1. 4H-SiC (P6<sub>3</sub>mc), F-for-C substitution next to a vacant Si site (F<sub>C</sub>–Vac<sub>Si</sub>), 4H polytype, charge +2, spin 3/2, on the hexagonal site of Si and the quasi-cubic site of C, about Cs symmetry, nucleus: Si with 4 C at 1.84 to 1.89 Å, 1.84 Å from the atom with the most spin, mean of 4 alike: r2SCAN on HSE06 geometries (remark: a state with opposed spins is lower; not HSE06's ground state) Voronoi atomic spin population ρ 0.008 electrons
2. beta-Si3N4 (P63/m), interstitial Si, charge -1, spin 1/2, about Cs symmetry, nucleus: Si with 1 N at 2.08 Å and 1 Si at 2.28 Å, part of the defect and with the most spin: r2SCAN on HSE06 geometries Voronoi atomic spin population ρ 0.650 electrons
3. diamond cubic Si, Sn–vacancy pair (Sn<sub>Si</sub>–Vac<sub>Si</sub>), charge -1, spin 1/2, about C2h symmetry, nucleus: Si with 4 Si at 2.35 to 2.36 Å, 3.89 Å from the atom with the most spin, mean of 4 alike: r2SCAN on HSE06 geometries (remark: sensitive to the k-mesh) Voronoi atomic spin population ρ 0.017 electrons
4. Si<sub>2</sub>N<sub>2</sub>O (Cmc2<sub>1</sub>), Zn-for-Si substitution (Zn<sub>Si</sub>), charge 0, spin 1, about C1 symmetry, nucleus: Si with 1 O at 1.61 Å and 3 N at 1.71 to 1.73 Å, 1.73 Å from the atom with the most spin: PBEsol on HSE06 geometries Voronoi atomic spin population ρ -0.001 electrons
5. α-quartz SiO<sub>2</sub>, As-for-Si substitution next to a N-for-O substitution (As<sub>Si</sub>–N<sub>O</sub>), charge -1, spin 1/2, about C1 symmetry, nucleus: Si with 4 O at 1.60 to 1.63 Å, 3.08 Å from the atom with the most spin: HSE06 hybrid DFT (remark: this charge is never the stable one) Voronoi atomic spin population ρ 0.002 electrons, atomic s spin population ρ<sub>s</sub> (PAW sphere) -0.001 electrons, spin-up minus spin-down p occupation in the atom's PAW sphere -0.001 electrons, N<sub>d</sub>↑ − N<sub>d</sub>↓ in the atom's PAW sphere 0.002 electrons
6. rutile TiO2 (P42/mnm), interstitial H next to interstitial H, charge 0, spin 1, about C1 symmetry, nucleus: Ti with 6 O at 1.99 to 2.04 Å, 5.46 Å from the atom with the most spin: PBEsol on HSE06 geometries Voronoi atomic spin population ρ 0.373 electrons
7. baddeleyite (ZrO<sub>2</sub>), F-for-O substitution next to the H interstitial (F<sub>O</sub>–H<sub>i</sub>), charge +1, spin 1/2, on the O site with 3 Zr at a mean 2.09 Å, about C1 symmetry, nucleus: Zr with 7 O at 2.08 to 2.25 Å, 3.25 Å from the atom with the most spin: DD-PBE0 on HSE06 geometries (remark: this charge is never the stable one) Voronoi atomic spin population ρ 0.128 electrons
8. zinc-blende GaAs, Ga on the As site (Ga<sub>As</sub>), charge -1, spin 1/2, about C3v symmetry, nucleus: Ga with 4 As at 2.46 Å, 6.23 Å from the atom with the most spin, mean of 3 alike: PBEsol on HSE06 geometries Voronoi atomic spin population ρ 0.018 electrons
9. wurtzite ZnO, N-for-O substitution next to a Zn self-interstitial (N<sub>O</sub>–Zn<sub>i</sub>), charge +2, spin 1/2, about C1 symmetry, nucleus: Zn with 3 O at 1.85 to 2.20 Å, 1 N at 1.97 Å and 2 Zn at 2.48 to 2.67 Å, 1.97 Å from the atom with the most spin: HSE06 hybrid DFT Voronoi atomic spin population ρ 0.007 electrons, atomic s spin population ρ<sub>s</sub> (PAW sphere) -0.005 electrons, spin-up minus spin-down p occupation in the atom's PAW sphere -0.006 electrons, N<sub>d</sub>↑ − N<sub>d</sub>↓ in the atom's PAW sphere 0.017 electrons
10. InGaZnO<sub>4</sub> (P2/m), N-for-O substitution next to a Si-for-Ga substitution (N<sub>O</sub>–Si<sub>Ga</sub>), Ga and Zn ordered in rows, charge +1, spin 1/2, on the O site with 2 Ga and 2 Zn at a mean 2.03 Å, about C1 symmetry, nucleus: In with 6 O at 2.13 to 2.28 Å, 3.26 Å from the atom with the most spin: r2SCAN on HSE06 geometries Voronoi atomic spin population ρ -0.002 electrons
11. monoclinic HfO2 (P21/c), vacancy of O, charge +1, spin 1/2, on the O site with 3 Hf at a mean 2.08 Å, about C1 symmetry, nucleus: Hf with 6 O at 2.03 to 2.17 Å, 4.1 Å from the atom with the most spin: HSE06 hybrid DFT Voronoi atomic spin population ρ 0.184 electrons, atomic s spin population ρ<sub>s</sub> (PAW sphere) 0.003 electrons, spin-up minus spin-down p occupation in the atom's PAW sphere 0.005 electrons, N<sub>d</sub>↑ − N<sub>d</sub>↓ in the atom's PAW sphere 0.057 electrons
12. HfZrO4 (Pc), Ga on Hf's site, polar orthorhombic phase, Hf and Zr in alternate (001) planes, charge 0, spin 1/2, about C1 symmetry, nucleus: Hf with 7 O at 2.03 to 2.28 Å, 3.77 Å from the atom with the most spin: r2SCAN on HSE06 geometries (remark: a lower, rearranged state exists) Voronoi atomic spin population ρ -0.001 electrons
13. zinc-blende Si<sub>0.5</sub>Ge<sub>0.5</sub>, vacant Si site next to the H interstitial (Vac<sub>Si</sub>–H<sub>i</sub>), an ordered alloy, charge -2, spin 1/2, about Cs symmetry, nucleus: Si with 4 Ge at 2.41 to 2.47 Å, 2.47 Å from the atom with the most spin, mean of 2 alike: DD-PBE0 on HSE06 geometries Voronoi atomic spin population ρ 0.065 electrons
14. ZB InP, vacant In site (Vac<sub>In</sub>), charge -1, spin 1, about C2v symmetry, nucleus: In with 4 P at 2.53 to 2.59 Å, 4.86 Å from the atom with the most spin, mean of 4 alike: HSE06 hybrid DFT (remark: a lower, rearranged state exists; the ground state is unsure) Voronoi atomic spin population ρ 0.007 electrons, atomic s spin population ρ<sub>s</sub> (PAW sphere) 0.002 electrons, spin-up minus spin-down p occupation in the atom's PAW sphere 0.005 electrons, N<sub>d</sub>↑ − N<sub>d</sub>↓ in the atom's PAW sphere 0.002 electrons